Compound  Symmetry  Case  Theory  Remark  Result
Co at the coincidence interface of Rh(111) with Ti(0001)  -  one solute atom per 1.00 nm², matched at 16:13 surface cells, rotated by 13.9°, Ti strained by 1.6% and 1.6%  DFT-PBEsol  the same calculation in r2SCAN missed its lab check; an idealized interface, with no sites tried inside the Ti; a lower structure may exist; the conductor would break within itself first  effect of solute on work of separation, per solute atom, Rice-Wang (positive = cohesion-enhancing, negative = embrittling), Rh-side fracture surface carrying the solute -0.08 eV
OH-covered monoclinic HfO2(-111) (2.3 terminal OH nm⁻², 2.3 bridging OH nm⁻²)  -  those unreacted O-H bonds that were held in place (4 per cell) around the step O-H* + InMe3 → O-InMe2* + CH4, A_cell = 1.3 nm²  finite-field PBEsol  not checked against measurements; another conformer than in r2SCAN+rVV10; noisy force constants; each bond is taken as a local mode  total IR int. of their str. modes (before step, out-of-plane E-field) 104 km/mol
H interstitial near the interface between HfO2 and In-terminated InP(001)  -  1.3 Å into the InP from interface 2, the lower cation-terminated (001) face of InP against HfO2, bonded to 1 O at charge +1, bonded to 1 Hf + 1 In at charge -1  TASK  one site in one model; its depth differs with its charge; the same calculation in HSE06 missed its lab check  effective electron correlation energy, U_eff, of the defect in charge state 0 -2.66 eV
substitutional Rh on the Ta site in amorphous TaN  -  site-averaged  DFT-r2SCAN  not checked against measurements; a learned potential made the glass; only 1 site gave a value; sites were chosen for an easy hop of the host's atom  ΔQ relative to Ta self-diffusion (ΔEm − Eb, vacancy mechanism, Eb > 0 for attraction) -0.90 eV
α-beryllium oxide  -  interstitial Cr (Cr_i) diffusion, path: the lowest for long-range travel within one plane, charge +3  DFT-PBEsol  not checked against measurements  migration barrier 1.86 eV
ordered Hf0.5Zr0.5O2  P-1  Pt on the Zr site, ordered alloy  DFT-r2SCAN  the spin is unsure  no. of unpaired electrons for defect charge +1 1; no. of unpaired electrons for defect charge 0 0.0; no. of unpaired electrons for defect charge -2 0.0; no. of unpaired electrons for defect charge -4 0.0; m_loc(Pt), q = +1, PAW-sphere projection 0.36 Bohr magnetons
BiSbTe3  P2/m  Sn on the Sb site, ordered alloy  DD-RSH-CAM  -  Sn–Te nearest-neighbour bond length for charge -1 3.06 Å; tin displacement from the lattice site in the -1 charge state 0.04 Å
CO adsorbed on GaAs(100)-(2×2), ending in As-S pairs  -  coverage 0.78 per nm², intact  r2SCAN+rVV10  a bond of the surface opens  substrate deformation energy E_def,sub 0.98 eV; E_def(adsorbate) 0.02 eV; adsorbate-surface interaction energy E_int at the adsorbed geometry -1.32 eV; nonlocal correlation contribution to the adsorption energy (dispersion) -0.13 eV; zero-point energy change upon adsorption (ΔZPE) 0.07 eV; top harmonic vibrational wavenumber of the adsorbate 2022 1/cm
a-InGaZnO4 (cooling rate 270 K/ps)  -  O atom (neighbours Ga at 1.84 Å (which has 4 O), Ga at 1.91 Å (5 O), Zn at 2.02 Å (5 O)), pristine, quenched model 5, 1 eV broadening, energies calibrated against the measured ZnO peak  r2SCAN with half a core hole  such values missed their lab check; a learned potential made the glass  O K-edge XANES onset energy at σ = 0.25 Mb 532.29 eV; centre of gravity of the oxygen K-edge X-ray absorption spectrum over 528–548 eV 539.34 eV; O K-edge XAS peak position (1st of 3 peaks) 535.6 eV; absorption peak position E_peak at the O K edge (peak 2 of 3) 539.5 eV; energy of the 3rd of 3 peaks in the O K-edge XAS spectrum 545.4 eV
an O vacancy near the interface of amorphous HfO2 on monolayer WSe2  -  4.6 Å into the amorphous HfO2 from interface 1, at a site bonded to 4 Hf  HISS  one site in one model; one charge is only metastable; a lower structure may be missing; the same calculation in HSE06 missed its lab check  CTL (+2/+1) referenced to the VBM of single-layer WSe2 2.01 eV; CTL (+2/0) referenced to the VBM of single-layer WSe2 1.84 eV
amorphous Ga-Zn oxide (Ga:Zn = 1:1)  -  O atom (bonded to 2 Ga and 1 Zn; 2.71 Å from the defect) at an O vacancy holding one H (charge -1; as H on metal; the missing O was bonded to 2 Ga and 1 Zn; nearest metals Ga at 1.2 Å, Ga at 1.7 Å, Zn at 2.7 Å, Ga at 3.5 Å and Zn at 3.6 Å)  DFT-r2SCAN  such values missed their lab check; a learned potential made the glass; metals trap two of the electrons  ¹⁷O quadrupole coupling constant (C_Q) 5.49 MHz; quadrupolar asymmetry parameter ηQ 0.06
alpha-cristobalite SiO2 (101) surface carrying 4.9 × 10¹⁴ single silanols/cm²  -  band of the bend of OH bonded to Hf and Si (mixed with the Si-O stretch of O bonded to Hf and Si; one mode per cell) at the reacting site after the step O-HfCl2(OH)* + H2O → O-HfCl(OH)2* + HCl (earlier: HfCl4 binds at O-H and loses Cl as HCl, then H2O replaces the grafted group's Cl with OH, releasing HCl), A_cell = 1.6 nm²  r2SCAN+rVV10  such values missed their lab check in r2SCAN+rVV10; the product may have lower forms  vibrational frequency in the harmonic approximation 1047 1/cm
H3PO4-induced splitting of TiF3-OTi(OH)3 (TiO2 model cluster) at its Ti–O bond under aqueous conditions  -  1 M etchant, 3 more waters treated explicitly, bond from the metal to the incoming group forms first  PBE0-D3(BJ)/SMD//B3LYP-D4  this method missed its lab check; includes the metal's uptake of water; the metal may hold too few waters; forms with a further bridge, which can be much lower, were left out  Gibbs free energy of the reactant complex relative to the separated reactants at 25 °C -29.5 kJ mol⁻¹; relative Gibbs energy of TS1 (Ti-O formation, 25 °C, separated reactants taken as zero) -4.6 kJ mol⁻¹; free energy of intermediate 1 (bond not yet cleaved, new ligand other than water bound to the metal) at 25 °C with respect to the separated reactants -42.5 kJ mol⁻¹; ΔG(separated reactants → TS2) at 25 °C (H transfer) -22.9 kJ mol⁻¹; relative free energy of the bond-intact second intermediate bearing a new non-aqua ligand on the metal (25 °C, sum of isolated reactants set to zero) -34.6 kJ mol⁻¹; free energy at 25 °C of the third activated complex (cleavage of the Ti-O bond) with the separated reactants taken as zero 4.3 kJ mol⁻¹
monoclinic gallium oxide  -  complex of an O vacancy defect and Li on the Ga site, charge +1, spin 1/2, on the Ga site with 4 O at a mean 1.84 Å and the O site with 3 Ga at a mean 1.91 Å, about C1 symmetry, nucleus: Li with 3 O at 1.76 to 1.87 Å, part of the defect, 1.87 Å from the atom with the most spin  DFT-HSE06  -  contact hyperfine coupling to the lithium-7 nucleus -3.95 MHz; anisotropic ⁷Li hyperfine constant b (A∥ = a + 2b) 3.21 MHz; e²qQ/h for ⁷Li -0.42 MHz; electric field gradient asymmetry parameter 0.74; ∫(ρ↑ − ρ↓) dV over the atom's Voronoi cell -0.003 electrons; net p-electron spin within the atom's projector augmented-wave sphere -0.001 electrons
a-GaZnO (Ga:Zn = 2:1)  -  Zn atom (bonded to 4 O at 1.90 to 1.97 Å), defect-free, melt-quenched sample 8  HSE06 on r2SCAN geometries  such values missed their lab check; a learned potential made the glass  C_Q(⁶⁷Zn) 19.3 MHz
self-standing CeO2(111) film of 5 cationic layers derived from the bulk Fm-3m fluorite structure  -  HCl adsorbed on both faces, 3 per 51 Å² on each  r2SCAN+rVV10  not checked against measurements  mean bond length of surface oxygen with 3 cation neighbours 2.19 Å; average q_Bader of surface O bound to 3 cations -1.10 e; mean bond length of surface oxygen with 4 cation neighbours 2.36 Å; average q_Bader of surface O bound to 4 cations -1.18 e; mean metal–ligand bond length of surface OH species attached to 3 metal centres 2.43 Å; avg. OH Bader charge (at the surface, bound to 3 cations) -0.64 e